Calculated properties

| formula | case | functional | remark | shift in adsorption energy vs. the clean surface (positive if weaker) [eV] |
|---|---|---|---|---|
| Mo(CH2CHCH2)Cp(CO)2 adsorbed on Mo(321) precovered with 10.8 NH per nm² | 1.67 nm² cell | r2SCAN+rVV10//rev-vdW-DF2 | the same calculation in rev-vdW-DF2 missed its lab check on clean surfaces; an adsorbed state may be short-lived; it may split as it lands; an adsorbate's ring lies on the surface, and has nearly left its metal; it binds differently on the clean surface | 5.53 |
| Rh(acac)3 adsorbed on Rh(211) precovered with 5.6 NH per nm² | 1.78 nm² cell, acac: acetylacetonate | r2SCAN+rVV10//rev-vdW-DF2 | the same calculation in rev-vdW-DF2 missed its lab check on clean surfaces; the slab's lower magnetic state isn't used; it binds differently on the clean surface | 1.83 |